compound	symmetry	case	theory	result
CaW$_2$B$_6$	Immm, orthorhombic	-	optB88-vdW	density of states within about 0.4 eV of the Fermi level 0.282 states/eV per atom
Na$_2$TlPO$_4$	I-42m, tetragonal	(100) facet, film thickness 5.6 Å	r2SCAN+D3(BJ)	ionization potential 5.64 eV